Computed values

1. wurtzite BeO, +1.6% uniaxial strain along [0001]: GGA-PBE average high-frequency dielectric constant 3.101; vs expt.: unstrained BeO (wurtzite, P63mc): electronic permittivity 3
2. MgSiN₂ (R-3m): r²SCAN average high-frequency dielectric constant 4.814
3. ordered Hg₀.₂₅Zn₀.₇₅S (Pm), at 4.5 GPa: GGA-PBEsol (remark: doubtful) average high-frequency dielectric constant 6.798, orientationally averaged refractive index in the long-wavelength limit 2.607
4. Mg₃PAs (Pmm2), +3% biaxial strain in the (010) plane, other dimensions held: GGA-PBEsol (remark: doubtful) average high-frequency dielectric constant 8.310
5. CsCl-type CsBr (Pm-3m): GGA-PBEsol average high-frequency dielectric constant 3.196, orientationally averaged refractive index in the long-wavelength limit 1.788, birefringence Δn (n_e − n_o) 0.000; vs expt.: electronic permittivity 2.78, refractive index 1.7
6. α-CsCl (Pm-3m), -1.5% biaxial strain in the (001) plane: GGA-PBEsol average high-frequency dielectric constant 3.020, orientationally averaged refractive index in the long-wavelength limit 1.738, birefringence Δn (n_e − n_o) 0.004; vs expt.: unstrained CsCl (Pm-3m): electronic permittivity 2.63 (290 K), refractive index 1.644 (at 538 nm)
7. rutile (TiO₂), -1.6% uniaxial strain along [001]: GGA-PBE average high-frequency dielectric constant 7.806, orientationally averaged refractive index in the long-wavelength limit 2.794; vs expt.: unstrained TiO2 (rutile, P42/mnm): electronic permittivity 7.3 (square of refractive index), refractive index 2.7 (pigment)
8. In₃AlGa₂P₆ (P31m), -1% biaxial strain in the (0001) plane: GGA-PBEsol (remark: doubtful) average high-frequency dielectric constant 10.18, orientationally averaged refractive index in the long-wavelength limit 3.190